Formula & Space group & Method & Result \\
\hline
RbK2AsCl6 & R3, no. 146 & r2SCAN+rVV10 shifted to the HSE06 gap & n_o(589 nm) 1.84; n (E ∥ c, λ = 589 nm) 1.83 \\
KPb2YBr8 & P2/m & r2SCAN+rVV10 shifted to the HSE06 gap & RI at 589 nm (38° from the c axis) 2.02; refractive index at 589 nm in a direction 38° from the a axis 2.07; real part of the refractive index for E ∥ b at 589 nm 2.08 \\
Ga2PoSe4 & I4/m, no. 87 & r2SCAN+rVV10 shifted to the HSE06 gap & n_o(589 nm) 3.52; n (E ∥ c, λ = 589 nm) 2.82 \\
Cu2HgO (copper mercury oxide) & I4_1/amd, no. 141 & r2SCAN shifted to the HSE06 gap & n_o(589 nm) 4.13; n (E ∥ c, λ = 589 nm) 3.27 \\
C16H18Cl2N2Pd & P-1, no. 2 & r2SCAN+rVV10 shifted to the HSE06 gap & refractive index at 589 nm in a direction 44° from the a axis 1.68; RI at 589 nm (31° from the c axis) 1.97; n(589 nm, E nearly ⊥ ac) 2.04 \\
Na2MgI2Br2 & Cmmm, no. 65 & r2SCAN+rVV10 shifted to the HSE06 gap & refractive index n along [100] at λ = 589 nm 1.88; real part of the refractive index for E ∥ b at 589 nm 1.86; n (E ∥ c, λ = 589 nm) 1.89 \\
BaBeSiO4 & Cm, no. 8 & r2SCAN shifted to the HSE06 gap & RI at 589 nm (9° from the c axis) 1.66; real part of the refractive index for E ∥ b at 589 nm 1.68; refractive index n for 589 nm light polarised nearly normal to the b–c plane 1.68 \\
Eu2(CN2)F2 & P-3m1, no. 164 & r2SCAN shifted to the HSE06 gap & n_o(589 nm) 1.95; n (E ∥ c, λ = 589 nm) 2.21 \\
Cs2(SeH)I & P2_1/m, no. 11 & r2SCAN+rVV10 shifted to the HSE06 gap & refractive index n at 589 nm for polarisation normal to (100) 1.88; real part of the refractive index for E ∥ b at 589 nm 1.89; n (E ∥ c, λ = 589 nm) 1.95 \\
Na2In3GaBr6 & C2/m & r2SCAN+rVV10 shifted to the HSE06 gap & refractive index at 589 nm in a direction 6° from the a axis 2.40; real part of the refractive index for E ∥ b at 589 nm 2.45; index of refraction at 589 nm almost perpendicular to the ab-plane 2.47 \\
C6H12CaO12S2 & P-1 & r2SCAN+rVV10 shifted to the HSE06 gap & refractive index at 589 nm in a direction 8° from the a axis 1.52; RI at 589 nm (vibration direction 18° from b) 1.69; RI at 589 nm (23° from the c axis) 1.76 \\
Cu2CdGeS4 & I-42m, no. 121 & r2SCAN shifted to the HSE06 gap & n_o(589 nm) 2.89; n (E ∥ c, λ = 589 nm) 3.06 \\